At the r2SCAN ΔSCF on r2SCAN+rVV10 geometries level, a Zr atom (in Br3Zr; bonded to 3 Br, and to 3 O of the surface) of the adsorbed product of the step O-H* + ZrBr4 → O-ZrBr3* + HBr on hydroxylated monoclinic ZrO2(-111) surface (4.5 bridging OH/nm²) (at a coverage of 0.75/nm²) (remark: its lab check passed, but had no case like this; the product may have lower forms; less sure for a transition metal in a compound) shows a core-level Zr 3d5/2 binding-energy shift (relative to the substrate's own line) of 0.34 eV, an initial-state part of the Zr 3d5/2 shift (relative to the substrate's own line) of 0.43 eV and a final-state (screening) part of the Zr 3d5/2 shift (relative to the substrate's own line) of -0.09 eV.